Simulation summary

PBEsol gives VNiSi [F-43m] (+4.5% biaxial strain in the (111) plane, other dimensions held) a mean distance to the nearest neighbour of 2.373 Å, a shortest distance from V to its first shell of neighbours of 2.374 Å and a longest distance from V to its first shell of neighbours of 2.432 Å.

PBEsol gives tetragonal NaAuSe [P4/nmm] (on the lattice of NaAgSe) a mean distance to the nearest neighbour of 2.855 Å and a mean distance from the Au site to its 12 nearest neighbours of 2.974 Å.